Computed values

Compound	Symmetry	Functional	Result
monoclinic RhBi3Te (rhodium bismuth telluride)	P21/m	r²SCAN+rVV10	plasma frequency 2.89 eV; rms Fermi velocity 4.26 ×10⁵ m/s; resistivity times mean free path 27.2 ×10⁻¹⁶ Ω m²; lowest plasma frequency 2.07 eV; highest plasma frequency 3.55 eV; resistivity times mean free path along best axis 18.8 ×10⁻¹⁶ Ω m²
orthorhombic Sc3Ni2Zn9 intermetallic	Immm	r2SCAN	interband ε2 (0.5 eV) 96; interband ε2 (0.75 eV) 56; interband ε2 (1 eV) 39; interband ε2 (1.25 eV) 29; interband ε2 (1.5 eV) 22; interband ε2 (2 eV) 14